Q: What does r2SCAN+rVV10 give for MoZrSe2Te2 (Pm)?
A: The lattice constant a is 6.452 Å, the lattice constant b is 3.257 Å and the lattice constant c is 7.537 Å.

Q: What does DFT-PBE give for Se incorporated on the Sb sublattice (site 2 of 5) in AlB4Sb5 (Cm) (1/15 substitution)?
A: The lattice constant a is 6.628 Å, the lattice constant b is 3.824 Å, the lattice constant c is 16.14 Å, the mean distance from the doped site to its 4 nearest neighbours is 2.276 Å and the change in volume per atom is -0.863 %.

Task: estimate the DFT-PBEsol result for Al3BN4 (P-42m) (under +2.4% of biaxial strain in the (001) plane).
Answer: lattice constant a 4.296 Å and lattice constant c 4.095 Å

When NiSe (P63/mmc) is measured, a = 3.66, c = 5.35 Å (NiAs type).
Q: What does DFT-r2SCAN give for sederholmite (NiSe)?
A: The lattice constant a is 3.652 Å and the lattice constant c is 5.262 Å.